Simulation summary

- Pd2Au2Al in I4/mmm: PET-OMAD-S (machine-learned potential) compression modulus 166 GPa
- Ga2AlAsSb2 in I-4m2: DFT (LDA) formation energy from the elements 0.02 eV atom⁻¹
- Cs2AlF5 in P4/mmm: sX-LDA conduction-band effective mass 0.65 m_0
- Li2TlPBr6 in R-3: DFT-r2SCAN (remark: without LO-TO splitting) top zone-centre optical mode 327 cm⁻¹
- CrPdFe2Ni2 in Imm2: DFT-r2SCAN (remark: not the ground state) highest zone-center phonon frequency of the computed cell 386.6 cm⁻¹
- La2ZnCu3 in Pmm2: DFT-HSE06 calculated E_gap 0.00 eV
- PdRh3 in P4/mmm: PET-OMat-S (machine-learned potential) volume per atom 14.3 Å³ per atom
- GeH4 in C2/c, 8 GPa: r2SCAN+rVV10 lowest ω_opt(Γ) (< 0 if imaginary) 71.82 cm⁻¹
- B4PAsSb2 in Pmm2: mTASK calculated minimum direct band gap 0.459 eV
- Hf5Cr in P4/mmm: OFR2 calculated E_gap 0.00 eV
- BaPb2SnTe4 in P2/m: DFT-PBEsol compression modulus 41 GPa
- ordered Na0.5Li1.5BF5 in C2/m, (001) plane strained biaxially by -0.5%: DFT-r2SCAN (remark: without LO-TO splitting) top zone-centre optical mode 1098 cm⁻¹